Compound & Space group & Case & Functional & Remark & Result \\
\hline
TaN & No. 187 & Ru diffusion via vacancies, on Ta's site, paired with a vacancy of Ta & optB86b-vdW on r2SCAN geometries & not checked against measurements; activation energies built on it missed their lab check & Em in the (001) plane 3.72 eV; upper-bound activation energy for migration in three dimensions 4.66 eV; energy of the highest solute–vacancy exchange transition state above the lowest-energy solute–vacancy pair 3.32 eV \\
Nb2N & P-31m & Co migration by the interstitial mechanism & DFT (r2SCAN) & not checked against measurements; a lower path may be missing & Em in the (001) plane 1.36 eV; upper-bound activation energy for migration in three dimensions 2.17 eV; formation energy of the highest transition state for Co migration, referenced to bulk Co 4.87 eV \\
Ir surface vacancy at the fcc Ir (110) surface & - & ideal cut & DFT (PBEsol) & the same calculation in r2SCAN missed its lab check on pure metals' adatoms & migration barrier parallel to [-110] 1.76 eV; diffusion activation energy (formation + migration) along [-110] 2.32 eV; migration barrier perpendicular to [-110] 1.76 eV; activation energy Q for diffusion across the [-110] direction, including formation and migration 2.32 eV \\
Al₂Ti & No. 65 & point defect Va_Ti, with the a axis shorter than b & DFT (r2SCAN) & this method missed its lab check on diffusion in compounds; a lower path may exist; uses lower magnetic states in which it wasn't relaxed & c-axis migration barrier 3.44 eV; c-axis diffusion activation energy Q, E_f + Em, stoichiometric composition at 300 °C 4.85 eV; migration barrier along the c axis relative to the lowest metastable state on the path 2.45 eV \\
AuAl₂ & No. 225 & Au–vacancy pair on the Al sublattice & DFT (r2SCAN) & this method missed its lab check on diffusion in compounds & diffusion barrier 0.93 eV; diffusion activation energy Q, E_f + Em, stoichiometric composition at 300 °C 3.85 eV \\
diffusion of the O vacancy along the (01-12) twin boundary in corundum Al2O3 & - & charge 0 & DFT (r2SCAN) & not checked against measurements; not relaxed in its magnetic state; a lower path may exist & Em along [2-1-10] 3.72 eV; minimum migration barrier over directions, relative to the bulk value -0.91 eV; migration barrier in the easiest direction minus the bulk's, plus the segregation energy -1.03 eV \\
4H-SiC & P63mc & O migration by the interstitial mechanism, path: the lowest for long-range travel within one plane, charge 0 & hybrid DFT (HSE06) & not checked against measurements & diffusion barrier 3.16 eV \\
Ru & No. 194 & Cu diffusion via vacancies, on Ru's site, paired with a vacancy of Ru & DFT (r2SCAN) & not checked against measurements & migration energy for three-dimensional diffusion 2.09 eV; energy of the highest solute–vacancy exchange transition state above the lowest-energy solute–vacancy pair 1.27 eV; solute–vacancy binding enthalpy at 0 K (positive when the pair is bound) 0.23 eV \\
CoSi₂ & No. 225 & Ge hopping between interstitial positions & DFT (r2SCAN) & not checked against measurements; a lower, disordered structure isn't counted & migration energy for three-dimensional diffusion 3.06 eV; formation energy of the highest transition state for Ge migration, referenced to bulk Ge 5.11 eV \\
diffusion of the Ir self-interstitial along the Σ3 (112)[1-10] symmetric tilt grain boundary in CsCl-type IrAl & - & - & DFT (r2SCAN) & not checked against measurements & Em along [1-10] 1.07 eV; Em along [11-1] 1.46 eV; minimum migration barrier over directions, relative to the bulk value 0.42 eV; migration barrier in the easiest direction minus the bulk's, plus the segregation energy -2.53 eV \\
Ca adatom on a C15 Al₂Ca(111) slab terminated by Ca atoms & - & top atoms shifted to the lowest form found in the cut's own cell & RPBE & the same calculation in r2SCAN missed its lab check on pure metals' adatoms; this form of the face wouldn't be stable in equilibrium & Em 0.25 eV; sum of formation and migration energies for diffusion, stoichiometric composition at 300 °C 1.34 eV \\
TiC & No. 225 & W diffusion via vacancies, on Ti's site, paired with a vacancy of Ti & optB86b-vdW on r2SCAN geometries & not checked against measurements; a lower, disordered structure isn't counted; a lower path may be missing; activation energies built on it missed their lab check & migration energy for three-dimensional diffusion 5.24 eV; energy of the highest solute–vacancy exchange transition state above the lowest-energy solute–vacancy pair 5.20 eV \\
W & - & Zn–vacancy pair moving on the W sublattice, path: the lowest for long-range travel & RPBE & - & diffusion barrier 1.82 eV \\
diffusion of the interstitial C in bulk CsCl-type RhAl & - & - & DFT (r2SCAN) & not checked against measurements & migration barrier Em 0.56 eV \\
RhSi & No. 62 & Si–vacancy pair on the Rh sublattice & DFT (r2SCAN) & this method missed its lab check on diffusion in compounds; a lower path may exist & migration barrier along the a axis 2.81 eV; total activation enthalpy of diffusion along [100], ΔHf + ΔHm, at stoichiometry and 300 °C 7.41 eV; a-direction migration barrier Em (reference: lowest metastable intermediate on the path) 2.72 eV; activation energy for migration along [010] 2.68 eV; Qb (formation plus migration), stoichiometric composition at 300 °C 7.28 eV; migration barrier along the b axis relative to the lowest metastable state on the path 2.60 eV \\
C54 TiSi2 & Fddd & As migration by the vacancy mechanism, path: the lowest for long-range travel along one line, on Si's site, paired with a vacancy of Si & DFT (r2SCAN) & not checked against measurements & diffusion barrier 0.84 eV \\
α-quartz SiO₂ & No. 154 & Ge hopping between interstitial positions, path: the lowest for long-range travel along one line, charge +2 & DFT (PBEsol) & not checked against measurements & diffusion barrier 0.15 eV; ΔVm (> 0 if the migration barrier rises under compression) -0.4 Å³; biaxial strain sensitivity of the activation energy for migration, (001) plane, tension positive 0 meV/%; lower limit over orientations of the slope of hopping barrier versus tensile strain, uniaxial loading along [100] -34 meV/%; upper limit over orientations of the slope of hopping barrier versus tensile strain, uniaxial loading along [100] 18 meV/% \\
HfO2 & Pca21 & Ni migration by the interstitial mechanism, path: the lowest for long-range travel along one line, charge 0 & hybrid DFT (HSE06) & not checked against measurements & diffusion barrier 0.94 eV; ΔVm (> 0 if the migration barrier rises under compression) 5.0 Å³; biaxial strain sensitivity of the activation energy for migration, (001) plane, tension positive -127 meV/%; change in migration barrier per unit tensile strain, uniaxial stress along [100] -86 meV/% \\
the Cu adatom on Al/Cu-terminated C2/m CuAl(20-1) & - & ideal cut, cell with β = 125° & RPBE & the same calculation in r2SCAN missed its lab check on pure metals' adatoms; a lower path may exist; a lower form of the defect may exist; another, rearranged cut of this plane is lower; this ideal face wouldn't be stable in equilibrium & migration barrier perpendicular to [0-10] 1.27 eV \\
Nb₄N₃ & No. 139 & Al diffusion via vacancies, on Nb's site, paired with a vacancy of Nb & RPBE on r2SCAN geometries & not checked against measurements; activation energies built on it missed their lab check & Em in the (001) plane 3.29 eV; upper-bound activation energy for migration in three dimensions 3.91 eV; energy of the highest solute–vacancy exchange transition state above the lowest-energy solute–vacancy pair 1.63 eV \\
HfN & No. 225 & Ti hopping between interstitial positions & optB86b-vdW on r2SCAN geometries & not checked against measurements & migration energy for three-dimensional diffusion 0.72 eV; formation energy of the highest transition state for Ti migration, referenced to bulk Ti 9.69 eV \\
Mo self-adatom on the (110) face of BCC Mo & - & in a larger cell of 126 sites, ideal cut & DFT (r2SCAN) & this method missed its lab check & migration barrier parallel to [001] 0.59 eV; migration barrier perpendicular to [001] 0.59 eV \\
the Si vacancy on Lu/Si-terminated CrB-type LuSi(001) & - & ideal cut & DFT (r2SCAN) & this method missed its lab check on pure metals' adatoms; may include the magnetism of the slab's underside; uses lower magnetic states in which it wasn't relaxed; this ideal face wouldn't be stable in equilibrium & migration barrier parallel to [100] 1.32 eV; activation energy for diffusion along [100] (formation + migration), stoichiometric crystal at 300 °C 2.29 eV; migration barrier perpendicular to [100] 2.31 eV; activation energy for diffusion perpendicular to [100] (formation + migration), stoichiometric crystal at 300 °C 3.29 eV \\
Ti₅Si₃ & No. 193 & Ag hopping between interstitial positions & optB86b-vdW on r2SCAN geometries & not checked against measurements & Em along [001] 0.31 eV; migration energy for three-dimensional diffusion 3.33 eV; formation energy of the highest transition state for Ag migration, referenced to bulk Ag 2.53 eV; relative energy of the true interstitial configuration, referenced to the most stable configuration with the atom on a host site 0.19 eV; Em for the direct interstitial mechanism, solute never residing on a host site 0.11 eV \\
Ta₄N₃ & No. 139 & Al hopping between interstitial positions, an ordered alloy & PBEsol on r2SCAN geometries & not checked against measurements & Em in the (001) plane 3.26 eV; upper-bound activation energy for migration in three dimensions 4.49 eV; formation energy of the highest transition state for Al migration, referenced to bulk Al 9.03 eV \\
the Ta vacancy on Si/Ta-terminated C40 TaSi2(11-20) & - & ideal cut, lowest-energy termination & DFT (PBEsol) & the same calculation in r2SCAN missed its lab check on pure metals' adatoms; a lower path may exist; a lower form of the defect may exist; may not be converged with the cell's size; this ideal face wouldn't be stable in equilibrium & migration barrier perpendicular to [001] 2.47 eV \\
monoclinic Ga₂O₃ & - & Fe hopping between interstitial positions, path: the lowest for long-range travel along one line, charge +3 & hybrid DFT (HSE06) & not checked against measurements & diffusion barrier 0.66 eV \\
NiSi & Pnma & Ga migration by the interstitial mechanism, axes b < a < c & DFT (r2SCAN) & not checked against measurements & Em along [010] 1.35 eV; Em in the (100) plane 1.72 eV; migration energy for three-dimensional diffusion 1.86 eV; formation energy of the highest transition state for Ga migration, referenced to bulk Ga 4.08 eV \\
Zr₄Al₃ & No. 191 & point defect Va_Al & DFT (r2SCAN) & this method missed its lab check on diffusion in compounds; a lower path may exist & c-axis migration barrier 6.79 eV; c-axis diffusion activation energy Q, E_f + Em, stoichiometric composition at 300 °C 8.90 eV \\
Ta & No. 229 & Mo diffusion via vacancies, on Ta's site, paired with a vacancy of Ta & DFT (r2SCAN) & not checked against measurements & migration energy for three-dimensional diffusion 1.32 eV; energy of the highest solute–vacancy exchange transition state above the lowest-energy solute–vacancy pair 1.32 eV; solute–vacancy binding enthalpy at 0 K (positive when the pair is bound) 0.09 eV \\
Ti adatom on the Al termination of DO22 Al₃Ti(103) & - & ideal cut, lowest-energy termination & RPBE & the same calculation in r2SCAN missed its lab check on pure metals' adatoms; its lowest form is Ti on Al's site plus Al adatom; uses lower magnetic states in which it wasn't relaxed; this ideal face wouldn't be stable in equilibrium & migration barrier parallel to [010] 1.17 eV; activation energy for diffusion along [010] (formation + migration), stoichiometric crystal at 300 °C 2.04 eV; energy of the saddle point for diffusion in the [010] direction with respect to the unreconstructed defect 0.67 eV \\
monoclinic ZrO₂ & No. 14 & He hopping between interstitial positions, path: the lowest for long-range travel within one plane, charge 0 & DFT (r2SCAN) & not checked against measurements & diffusion barrier 1.62 eV; ΔVm (> 0 if the migration barrier rises under compression) 4.8 Å³; biaxial strain sensitivity of the activation energy for migration, (001) plane, tension positive -84 meV/%; change in migration barrier per unit tensile strain, uniaxial stress along [100] -47 meV/% \\